Simulation summary

Compound	Space group	Case	Functional	Result
rhombohedral Pu3AgCs2O12	R-3m, No. 166	-	DFT-r2SCAN	electron density-of-states effective mass 3.2 m_e; effective DOS N_c (T = 300 K) 1.4e+20 cm^-3; energy separation to the next conduction band of the same spin 0.19 eV; exchange splitting between the conduction band minima of the two spin channels 0.04 eV; effective mass (holes) 9.6 m_e; density-of-states mass m_d* for holes 8.3 m_e
tetragonal SnRh5P	P4/mmm, No. 123	-	DFT-r2SCAN	ħω_p 4.23 eV; RMS Fermi velocity 3.75 ×10⁵ m/s; electrical resistivity times electron MFP 11.3 ×10⁻¹⁶ Ω m²; ħω_p,min 4.10 eV; maximum Drude plasma frequency 4.29 eV; ρ_0λ along the best axis 10.8 ×10⁻¹⁶ Ω m²
monoclinic GaNiLa2	P21/m, No. 11	-	DFT-r2SCAN	electric field gradient V_zz at Ni 8.26 ×10²¹ V/m²; electric field gradient asymmetry η at the nickel nucleus 0.83; magnitude of the Ni quadrupole coupling constant 32.4 MHz; highest nuclear quadrupole resonance frequency of nickel 18.0 MHz; electric field gradient V_zz at Ga -5.43 ×10²¹ V/m²; electric field gradient asymmetry η at the gallium nucleus 0.32
tetragonal La5SiTe4	I4/m, No. 87	-	r2SCAN+rVV10	volume-specific absorption cross-section σ_abs/V of a small sphere in H₂O (400–700 nm) 14 μm²/μm³; volume-specific absorption cross-section σ_abs/V of a small sphere in H₂O (700–1350 nm) 16 μm²/μm³
orthorhombic Cr3B4	Immm, No. 71	-	DFT-r2SCAN	second-order elastic constant C11 552 GPa; second-order elastic constant C12 126 GPa; second-order elastic constant C13 88.0 GPa; second-order elastic constant C22 275 GPa; second-order elastic constant C23 96.8 GPa; second-order elastic constant C33 584 GPa
tetragonal Ga2CuRu	P4/mmm, No. 123	-	DFT-r2SCAN	color coordinate L* 75; colour parameter a* 5; CIE b* 5; CIELAB chroma C* 7
SnP3	R-3m	119Sn Mössbauer spectrum	DFT-r2SCAN	isomeric shift of Sn referred to CaSnO3 or SnO2 2.59 mm/s; Mössbauer quadrupole splitting of tin 0.05 mm/s; electric field gradient V_zz at Sn -0.60 ×10²¹ V/m²; electric field gradient asymmetry η at the tin nucleus 0.00
La2YRh4Sn3	P-4m2	-	DFT-r2SCAN	D(E_F) with spin-orbit interaction 0.60 per eV per atom